Computed values

Q: What does r2SCAN+rVV10 give for a neutral Se-on-Tl antisite (8-fold site) in Tl2SiSe3 in P-1 (36-atom cell) (remark: doubtful)?
A: The net spin magnetization integrated over the cell is 0.333 μ_B and the maximum atom-resolved spin moment is 0.104 μ_B.

Q: What does HSE06 give for Cl on the P site in chalcopyrite cadmium germanium phosphide (1 in 16)?
A: The computed largest eigenvalue gap in the neighborhood of the Fermi level is 1.172 eV and the computed HOMO-LUMO gap is 1.172 eV.
In the lab, CdGeP2 (chalcopyrite, I-42d) shows a band gap of 1.72 eV (300 K, direct, undoped).

Task: estimate the HSE06 result for Ag2 Ca3(100) surface in P4/mbm (8.0 Å film).
Answer: workfunction 2.88 eV

Q: What does LDA give for Hf on the W site (next to 8 W) in Mo2 Nb1 W3 in P4/mmm (1 in 12) (remark: doubtful: it includes the strain energy of another functional's geometry)?
A: The substitution energy is -0.16 eV.

Q: What does LDA give for the (11-20) surface of LiLuSTe in P3m1 (10.2 Å film) (remark: doubtful: it includes the strain energy of another functional's geometry)?
A: The surface energy σ is 0.69 J/m².

Task: estimate the r2SCAN-L result for Nb5Mo4Al in P4/mmm (remark: doubtful: it includes the strain energy of another functional's geometry).
Answer: ΔEf -0.16 eV per atom

Task: estimate the BEEF-vdW result for a neutral Mn-on-Ni antisite defect in Fe3 Mn3 Ni1 in R3m (28-atom cell) (remark: doubtful).
Answer: maximum atom-resolved spin moment 3.017 μ_B

Task: estimate the PET-MAD-S 1.6 (machine-learned potential) result for TiNiSi-type TiPtGe(010) surface (5.8 Å film).
Answer: surface energy σ 2.05 J/m²

Task: estimate the PBEsol result for a neutral Sb-site vacancy (site 1 of 2) in a sheet of Sb3 Se4 (28-atom cell).
Answer: thickness d from the bottommost to the topmost atom 9.971 Å, mean outward relaxation of the nearest neighbours around the defect 0.058 Å and largest atomic shift in the host crystal 0.259 Å

Task: estimate the vdW-DF2 result for Au1 P1 Sr1(112̄0) surface in P6̄m2 (10.6 Å film).
Answer: N(E) within ~0.2 eV of EF 0.103 states/eV per atom

Q: What does SevenNet-0 (machine-learned potential) give for a neutral Ni-site vacancy (next to 2 Al and 10 Ni) in Al1 Ni8 in I4/mmm (27-atom cell, Ni-rich)?
A: The E_f is 1.22 eV.

Q: What does r2SCAN give for CrRuIrGa in F-43m (remark: not the ground state)?
A: The bulk modulus K is 251 GPa.

Task: estimate the PET-OMAD-S (machine-learned potential) result for a neutral S vacancy (site 1 of 10) in Hf2Zr2NbS10 in P3m1 (45-atom cell, from the pure elements) (remark: doubtful: it includes the strain energy of another functional's geometry).
Answer: E_f 2.93 eV

Task: estimate the MACE-MPA-0 (machine-learned potential) result for Ge substituting for Si (4-fold site) in Sr2MgAu4Si3 in P-4m2 (1 in 12).
Answer: substitution energy -0.19 eV

Q: What does MS1 give for Al on the In site (site 1 of 3) in As2 Ga3 In3 Sb4 in P3m1 (1 in 9) (remark: doubtful: it includes the strain energy of another functional's geometry)?
A: The substitution energy is -0.42 eV.

Task: estimate the r2SCAN result for Sb4 Se3 Te3 in Immm.
Answer: N(E) within ~0.2 eV of EF 0.485 states/eV per atom

Q: What does PBEsol give for a (110) film of Sr4Ca3 (about 10 Å thick ({110} on the underlying cubic axes), with Ba for the outermost Ca)?
A: The average nearest-neighbor distance is 3.876 Å, the thickness d from the bottommost to the topmost atom is 6.878 Å and the minimum distance d_min from a substitution site to any atom in the rest of the slab is 3.926 Å.

Q: What does r2SCAN give for Ti substituting for Y in 2H-YCuO2 in P63/mmc (1 in 8)?
A: The net spin magnetization integrated over the cell is 1 μ_B and the maximum atom-resolved spin moment is 0.795 μ_B.

Task: estimate the SevenNet-l3i5 (machine-learned potential) result for CoV in Pm-3m.
Answer: V/N 12.0 Å³/atom

Q: What does HSE06 give for a neutral Ta-site vacancy in Hf3 Ru2 Ta1 in P4/mmm (24-atom cell)?
A: The N(E) within ~0.4 eV of EF is 0.454 states/eV per atom.

Q: What does HSE06 give for Eu1 Hg1 Pb1(101̄0) surface in P6₃mc (12.9 Å film)?
A: The spin polarization P close to the Fermi level is 41.29 % and the maximum atom-resolved spin moment is 7.051 μ_B.

Task: estimate the HSE06+D3 result for Se2PtS6 in C2/m.
Answer: crystallographic density Dx 4.779 g/cm³, average nearest-neighbor distance 2.393 Å, a 12.02 Å, unit-cell edge length b 3.502 Å, c 10.13 Å and lattice parameter β (conventional cell) 117.2 deg

Task: estimate the r2SCAN result for CaSn2Bi2 in R-3m.
Answer: V/N 32.6 Å³/atom

Task: estimate the MACE-MPA-0 (machine-learned potential) result for a neutral Ti-on-Co antisite in Ti3Co2Al3 in P-62m (24-atom cell, from the pure elements).
Answer: E_f 1.68 eV

Q: What does r2SCAN+SOC give for Al2 Ir1 Sc1 in Cmcm?
A: The N(E) within ~0.2 eV of EF is 0.514 states/eV per atom.

Q: What does PBEsol give for S on the Se site in a sheet of gallium selenide (1 in 18)?
A: The ionization potential (IP) is 5.90 eV.

Task: estimate the HSE06 result for Ca1 Rb2 Se4 Zn2(010) surface in C2/m (6.2 Å film).
Answer: ionization potential (IP) 4.03 eV

Task: estimate the LDA result for Rh5 Ti1(100) surface in Cmmm (7.6 Å film).
Answer: N(E) within ~0.2 eV of EF 1.369 states/eV per atom

Task: estimate the MACE-MPA-0 (machine-learned potential) result for In4 La1 Pd2 Y1(010) surface in Amm2 (6.8 Å film).
Answer: surface energy σ 0.94 J/m²

Task: estimate the PBEsol result for Mg5 Sr1 in P6/mmm.
Answer: N(E) within ~0.4 eV of EF 0.594 states/eV per atom

Task: estimate the HISS result for the (11-20) surface of Pt2Pd7 in P-31m (4.8 Å film) (remark: doubtful: it includes the strain energy of another functional's geometry).
Answer: surface energy σ 1.61 J/m²

Task: estimate the r2SCAN+D3(BJ)-ATM result for Na on the Sn site in strontium orthostannate in P4₂/ncm (1 in 4).
Answer: substitution energy 7.08 eV